Calculated properties

rev-vdW-DF2 gives the process Mo(NH₃)F₄(a) → Mo(NH₂)(HF)F₃(a) on a β-Mo₂N(001) slab terminated by Mo/N a transition-state N–H bond length for the bond being broken of 1.37 Å, a r(F···H) of the newly forming bond in the transition structure of 1.12 Å, a magnitude of the imaginary vibrational wavenumber at the saddle point, slab kept rigid of 525 cm⁻¹, a net charge on the adsorbate at the saddle point (Bader partitioning) of -1.15 e and a zero-point energy correction to the forward activation energy of -0.13 eV.